Calculated properties

Task: estimate the PBEsol result for In4Ga3P6As (#8).
Answer: lattice constant a 17.64 Å, b lattice parameter 4.033 Å, c 9.903 Å and conventional unit-cell parameter β 111.9 deg

Q: What does HSE06 give for a sheet of HfSnSeS3?
A: The computed band-gap energy is 0.69 eV.